Crystal & Space group & Case & Functional & Result \\
\hline
Ag2SiO3 & P212121 & +1.6% uniaxial strain along [010], other dimensions held & r2SCAN meta-GGA & mean NN distance 1.827 Å; shortest Ag–X distance (X in the first shell) 2.152 Å; maximum first-shell Ag–neighbour separation r_max 2.929 Å \\
BaPdRuGe2 & I-4m2 & fixed CaPdRuGe2 cell & DFT (PBEsol) & mean NN distance 2.582 Å; average nearest-neighbor distance at the 16-coordinate Ba site 3.273 Å \\
Mg2Pd2Ga3 & C2/m & fixed Mg2Ni2Ga3 cell & r2SCAN meta-GGA & mean NN distance 2.493 Å; average nearest-neighbor distance at the 10-coordinate Pd site 2.614 Å \\
Ti2GeSiO8 & I-4 & on the lattice of Zr2GeSiO8 & r2SCAN meta-GGA & mean NN distance 1.802 Å; average nearest-neighbor distance at the 8-coordinate Ti site 2.191 Å \\
LaYAg3Zn & Cm & +2% biaxial strain parallel to (100), zero out-of-plane strain & r2SCAN meta-GGA & mean NN distance 2.864 Å; shortest Zn–X distance (X in the first shell) 2.673 Å; maximum first-shell Zn–neighbour separation r_max 2.902 Å \\
Cs2TlGaCl6 & P4/mmm & fixed Cs2TlInCl6 cell & r2SCAN meta-GGA & mean NN distance 2.834 Å; average nearest-neighbor distance at the 6-coordinate Ga site 2.598 Å \\
Cu2O & Pn-3m & under +4.5% shear between [110] and [001] & HSE06 hybrid DFT & mean NN distance 1.853 Å; shortest O–X distance (X in the first shell) 1.850 Å; maximum first-shell O–neighbour separation r_max 1.859 Å \\
BiAlB2O6 & C2 & +2.25% shear strain between [100] and [010] & DFT (PBEsol) & mean NN distance 1.481 Å; shortest B–X distance (X in the first shell) 1.344 Å; maximum first-shell B–neighbour separation r_max 1.408 Å \\
MgTi2N & C2/m & fixed MgZr2N cell & r2SCAN meta-GGA & mean NN distance 2.422 Å; average nearest-neighbor distance at the 3-coordinate Ti site 2.156 Å \\
C10H10Br4N2Pt & C2/m & +4.5% shear strain between [001] and [010] & HSE06+D3 & mean NN distance 1.346 Å; shortest H–X distance (X in the first shell) 1.030 Å; maximum first-shell H–neighbour separation r_max 1.082 Å \\
EuHCl & P4/nmm & +1% uniaxial strain along [110], other dimensions held & DFT (PBEsol) & mean NN distance 2.580 Å; shortest Eu–X distance (X in the first shell) 2.397 Å; maximum first-shell Eu–neighbour separation r_max 2.397 Å \\
FePdCu2 & I-4m2 & spin spiral with a rotation angle of 120° & DFT (PBEsol) & mean NN distance 2.585 Å \\
Sr2Ta2O7 & Cmc21 & +1.5% uniaxial strain along [010], other dimensions held & r2SCAN meta-GGA & mean NN distance 2.053 Å; shortest O–X distance (X in the first shell) 1.873 Å; maximum first-shell O–neighbour separation r_max 2.169 Å \\
Pd2Cu2Ag3 & Cm & +3% biaxial strain in the (010) plane, other dimensions held & r2SCAN meta-GGA & mean NN distance 2.753 Å; shortest Cu–X distance (X in the first shell) 2.700 Å; maximum first-shell Cu–neighbour separation r_max 3.073 Å \\
Co3GaAl2In & C2/m & -4.5% biaxial strain parallel to (001), zero out-of-plane strain & DFT (PBEsol) & mean NN distance 2.407 Å; shortest Ga–X distance (X in the first shell) 2.407 Å; maximum first-shell Ga–neighbour separation r_max 2.410 Å \\
BaNi2Zn3 & Cmcm & under +3.38% shear between [001] and [010] & r2SCAN meta-GGA & mean NN distance 2.572 Å; shortest Zn–X distance (X in the first shell) 2.429 Å; maximum first-shell Zn–neighbour separation r_max 2.843 Å \\
VPd3 & Pm-3m & collinear uudd ordering & DFT (PBEsol) & mean NN distance 2.713 Å \\
Sn3S2Te4 & P3m1 & under uniaxial strain of +4.5% in the [11-20] direction, other dimensions fixed & rev-vdW-DF2 & mean NN distance 2.822 Å; shortest Te–X distance (X in the first shell) 2.917 Å; maximum first-shell Te–neighbour separation r_max 2.983 Å \\
Rh5Au & P4/mmm & on the lattice of Rh5Ni & DFT (PBEsol) & mean NN distance 2.591 Å; average nearest-neighbor distance at the 12-coordinate Au site 2.695 Å \\
HfNbCoGe2 & C2/m & +2% biaxial strain in the (001) plane, other dimensions held & r2SCAN meta-GGA & mean NN distance 2.474 Å; shortest Ge–X distance (X in the first shell) 2.308 Å; maximum first-shell Ge–neighbour separation r_max 2.927 Å \\
Cu5In2Sn & I4/mmm & fixed Ag5In2Sn cell & r2SCAN meta-GGA & mean NN distance 2.967 Å; average nearest-neighbor distance at the 10-coordinate Cu site 2.986 Å \\
CrPt3 & P63/mmc & udud magnetic order & DFT (PBEsol) & mean NN distance 2.707 Å \\
BaCa3Rh6Cu2 & R3m & fixed BaCa3Pt6Cu2 cell & r2SCAN meta-GGA & mean NN distance 2.776 Å; average nearest-neighbor distance at the 12-coordinate Rh site 2.945 Å \\
NbCrN & P4/nmm & +1.6% biaxial strain parallel to (100), zero out-of-plane strain & r2SCAN meta-GGA & mean NN distance 2.099 Å; shortest N–X distance (X in the first shell) 2.067 Å; maximum first-shell N–neighbour separation r_max 2.381 Å \\